Simulation summary

Within MACE-MPA-0+D3(BJ) (machine-learned potential), orthorhombic ordered Cs2AgAs0.5P0.5 (Amm2) is found to have a volume of 34.2 Å³/atom.